[DD-PBE0 on HSE06 geometries] c-Si, Ga_Si-Pt_Si complex, charge 0, spin 1/2, about Cs symmetry, nucleus: Si with 4 Si at 2.35 to 2.36 Å, 3.95 Å from the atom with the most spin, mean of 2 alike (remark: the isotropic part lacks core polarization): ²⁹Si isotropic hyperfine coupling constant = -22.7 MHz, anisotropic ²⁹Si hyperfine constant b (A∥ = a + 2b) = -4.57 MHz
[HSE06] 4H-CSi, Mg_Si-Sc_Si complex, 4H polytype, charge 0, spin 3/2, on the hexagonal site of Si and the quasi-cubic site of Si, about Cs symmetry, nucleus: Si with 4 C at 1.82 to 1.89 Å, 1.82 Å from the atom with the most spin, mean of 2 alike (remark: the ground state is unsure; the isotropic part lacks core polarization): ²⁹Si isotropic hyperfine coupling constant = 9.77 MHz, anisotropic ²⁹Si hyperfine constant b (A∥ = a + 2b) = 0.19 MHz
[DD-PBE0 on HSE06 geometries] β-N4Si3 in P63/m, point defect Hg_Si, charge -1, spin 1/2, about Cs symmetry, nucleus: Si with 4 N at 1.69 to 1.73 Å, 1.69 Å from the atom with the most spin (remark: the isotropic part lacks core polarization): ²⁹Si isotropic hyperfine coupling constant = 11.3 MHz, anisotropic ²⁹Si hyperfine constant b (A∥ = a + 2b) = -2.27 MHz
[r²SCAN on HSE06 geometries] zinc-blende Si0.5Ge0.5, point defect Mn_Si, an ordered alloy, charge -2, spin 5/2, about Td symmetry, nucleus: Si with 4 Ge at 2.39 to 2.40 Å, 7.88 Å from the atom with the most spin, mean of 12 alike (remark: a mean over unlike nuclei or directions; the isotropic part lacks core polarization): ²⁹Si isotropic hyperfine coupling constant = -0.99 MHz, anisotropic ²⁹Si hyperfine constant b (A∥ = a + 2b) = -0.14 MHz